Calculated properties

Cu2O4Pt (space group I41/a, No. 88) by PBEsol => density of states within about 0.4 eV of the Fermi level 0.557 states/eV per atom
C2Nb2TaW (space group P3m1, No. 156), -1% biaxial strain in the (0001) plane by vdW-DF => density of states within about 0.4 eV of the Fermi level 0.396 states/eV per atom
HfO4W (space group Pc, No. 7), +6.75% shear strain between [001] and [010] by r2SCAN (remark: doubtful: the average over energy may be far from the value at the Fermi level itself, and can even change the other way) => density of states within about 0.4 eV of the Fermi level 0.318 states/eV per atom
FeCoPtNi (space group Pm), -2.25% uniaxial strain along [100], other dimensions held by PBEsol => density of states within about 0.4 eV of the Fermi level 1.080 states/eV per atom, spin polarisation near the Fermi level -36.33 %, largest spin moment on one atom 2.729 μB
Mo5N8W3 (space group Cm, No. 8), -2% biaxial strain in the (001) plane by PBEsol => density of states within about 0.4 eV of the Fermi level 0.412 states/eV per atom, energy relative to the unstrained cell 17.36 meV/atom, mean in-plane stress, positive in tension -14.46 GPa
AlCo8Ta3 (space group C2/m, No. 12), at 1.5 GPa by PBEsol => density of states within about 0.4 eV of the Fermi level 0.628 states/eV per atom
WVSe4 (space group P21/c), spins ferromagnetic by PBEsol => density of states within about 0.4 eV of the Fermi level 0.607 states/eV per atom, spin polarisation near the Fermi level -2.21 %, largest spin moment on one atom 1.085 μB
C8Hf2Ta3V3 (space group Pm, No. 6), +1% biaxial strain in the (100) plane by PBEsol => density of states within about 0.4 eV of the Fermi level 0.463 states/eV per atom, energy relative to the unstrained cell 4.562 meV/atom, mean in-plane stress, positive in tension 6.583 GPa
C3GeSi3Sn (space group P3m1, No. 156), at 1 GPa by GFN1-xTB (tight binding) => density of states within about 0.4 eV of the Fermi level 0.111 states/eV per atom
orthorhombic CMo2, +0.5% biaxial strain in the (001) plane by LDA => density of states within about 0.4 eV of the Fermi level 0.560 states/eV per atom, energy relative to the unstrained cell 1.143 meV/atom, mean in-plane stress, positive in tension 2.892 GPa
Ba2Cu3LaO7 (space group Pmmm, No. 47) by r2SCAN (remark: doubtful) => density of states within about 0.4 eV of the Fermi level 0.290 states/eV per atom
Ge3Pd8Si (space group Pmm2, No. 25), on the lattice of Ni8Ge3Si by WC => density of states within about 0.4 eV of the Fermi level 0.321 states/eV per atom
AsO10SbTa2 (space group Pm, No. 6), at 10 GPa by LDA (remark: doubtful) => density of states within about 0.4 eV of the Fermi level 0.077 states/eV per atom
Cu6S5Se (space group P3m1, No. 156), +1.5% shear strain between [0001] and [1-100] by WC => density of states within about 0.4 eV of the Fermi level 0.311 states/eV per atom
Ag2PbTe3 (space group Cc) by PBE => density of states within about 0.4 eV of the Fermi level 0.485 states/eV per atom
AlCTaZr (space group P-6m2, No. 187) by PBEsol => density of states within about 0.4 eV of the Fermi level 0.342 states/eV per atom
ZrTaW2Si8 (space group C222), -2% uniaxial strain along [100] by r2SCAN => density of states within about 0.4 eV of the Fermi level 0.335 states/eV per atom
Mo3S7SeV (space group P3m1, No. 156) by LDA => density of states within about 0.4 eV of the Fermi level 0.224 states/eV per atom, largest spin moment on one atom 0.001 μB
Fe2MnNi9 (space group P-3m1, No. 164), +4.5% biaxial strain in the (0001) plane, other dimensions held by PBE => density of states within about 0.4 eV of the Fermi level 0.889 states/eV per atom, spin polarisation near the Fermi level -49.98 %, largest spin moment on one atom 3.506 μB, energy relative to the unstrained cell 55.15 meV/atom, mean in-plane stress, positive in tension 15.50 GPa
Hf3NbO8 (space group Pm-3m, No. 221), at 3 GPa by LDA (VWN) (remark: doubtful: the average over energy may be far from the value at the Fermi level itself, and can even change the other way) => density of states within about 0.4 eV of the Fermi level 0.324 states/eV per atom
C14 Ru2Sc by SCAN => density of states within about 0.4 eV of the Fermi level 0.930 states/eV per atom
Pd3PtSi8Ti4 (space group Pm, No. 6) by PBE => density of states within about 0.4 eV of the Fermi level 0.487 states/eV per atom
H2TiZr (space group Pmm2, No. 25) by PBEsol => density of states within about 0.4 eV of the Fermi level 0.644 states/eV per atom
CuI2P2Rh2 (space group F-43m, No. 216) by PBE (remark: doubtful) => density of states within about 0.4 eV of the Fermi level 0.547 states/eV per atom